r2SCAN run on amorphous InGaZnO4 cooled from the melt at 3 K/ps, O atom (bonded to 2 In, 1 Ga and 1 Zn; 3.30 Å from the defect) at an O vacancy (charge 0; the missing O was bonded to 1 In, 1 Ga and 1 Zn; nearest metals In at 1.7 Å, Zn at 2.0 Å, Ga at 2.1 Å, Zn at 2.8 Å and Ga at 3.1 Å) (remark: such values missed their lab check; a learned potential made the glass; it may ionize in a larger cell) finished: ¹⁷O quadrupolar coupling constant C_Q = -3.12 MHz, electric-field-gradient (EFG) asymmetry η = 0.50